First-principles data

| Crystal | Space group | System | Functional | Remark | Result |
|---|---|---|---|---|---|
| galena (lead sulfide) | Fm-3m | As_Pb defect | DD-RSH-CAM | this method missed its lab check | most positive stable charge 1 e; lowest stable charge state 0.00 e |
| C-type yttrium oxide | - | O_i–Ge_Y center, minimum-energy configuration at every charge state | HSE06 hybrid DFT | not checked against measurements | charge-state +1 relaxation volume, Fermi level pinned to the valence band edge -5.1 Å3; ΔV_rel (q = +1, E_F = E_C) -0.5 Å3; lowest (most negative or least positive) strain derivative of the formation energy among defect orientations, (001) biaxial tension, charge state +1, Fermi level at the valence band maximum 27 meV/%; biaxial strain coefficient of the defect formation energy ((001) plane, tensile positive), highest value over all orientations, charge state +1, Fermi energy at the valence-band edge 61 meV/%; lowest slope of formation energy vs. tensile strain among defect orientations, uniaxial stress along [110], charge +1, Fermi level at the valence band maximum -18 meV/%; formation energy change per unit tensile strain under [110] uniaxial stress, highest value over orientations, q = +1, E_F at the valence band maximum 51 meV/% |
| isolated Os atom on pristine Pnma-NiSi(010) (b < a, c) | - | - | RPBE | the same calculation in r2SCAN+rVV10 missed its lab check on metal adatoms; the thin slab distorts; the surface is metastable, as it has a lower form | adatom adsorption energy, E_ads = E(slab+atom) − E(slab) − E(atom) -7.258 eV |
| C at an interstitial site near the interface between (1-100)-oriented 4H-SiC and its SiO2 overlayer | - | depth 2.4 Å in 4H-SiC (interface 1), coordination 1C+2Si for q = +2, 1C+3Si for q = -2 | r2SCAN meta-GGA | one site in one model; its depth differs with its charge; the same calculation in HSE06 missed its lab check | thermodynamic transition level ε(+2/+1) relative to the 4H-SiC valence band maximum 0.47 eV; thermodynamic transition level ε(-1/-2) relative to the 4H-SiC valence band maximum 2.47 eV |